Mg substituted for the threefold-coordinated Al of a dangling bond backed by three N, near the interface of Si3N4 with the polar faces of Al0.25Ga0.75N, 0.7 Å deep in Al0.25Ga0.75N, measured from interface 1, its cation face (0001) adjoining Si3N4
functional: HISS
remark: one site in one model; a hybrid's energy for a metal is a doubtful reference; not checked against measurements
passivation reaction energy (negative if exothermic) exchanging atoms with hcp Mg and fcc Al (Fermi level at mid-gap of Al0.25Ga0.75N): 0.82 eV